SiHF₃/Ru(0001) adsorption system by RPBE//rev-vdW-DF2 (remark: the same calculation in rev-vdW-DF2 missed its lab check) => adsorption energy (negative if bound) 0.16 eV, formation energy (against HF(g), SiH4(g) and H2(g)) -3.36 eV
otherwise clean Si₀.₅Ge₀.₅(001)-2×1 with its in-plane lattice constant fixed to that of Si (strain −2.0%), reaction H* + H* → H2(g) (recombinative desorption) at neighbouring atoms of two dimers in one row (Si-H and Si-H), 2.36 nm² cell by r2SCAN+rVV10 (remark: not checked against measurements; one random arrangement of the alloy) => reaction energy (to the separated products) 1.77 eV, reaction energy (to the adsorbed products, before desorption) 1.84 eV